Computed values

tetragonal SnHf2 (I4/mmm, #139), lattice fixed to that of Ti2Sn | DFT (PBEsol) | lowest q = 0 optical phonon frequency ν_opt (minus sign if imaginary) 174.6 cm-1 | phonon resistivity ρph perpendicular to c at T = 300 K 34.99 μΩ-cm | c-axis electron-phonon resistivity at 300 K 20.40 μΩ-cm | electron-phonon coupling parameter 0.209 | electron mean free path λ (300 K) 10.21 nm
orthorhombic PtNb (Pmma, #51) | DFT (PBEsol) | S-wave velocity of the polycrystalline material 2.829 km/s | Debye temperature from elastic constants 374.1 K
orthorhombic LiPd5 (Cmmm, #65) | SevenNet-l3i5 (machine-learned potential) | bulk modulus 141 GPa
cubic InCu2Ta (Fm-3m, #225), under biaxial strain of +3% in the (110) plane | HSE06 hybrid DFT | lowest q = 0 optical phonon frequency ν_opt (minus sign if imaginary) 114.1 cm-1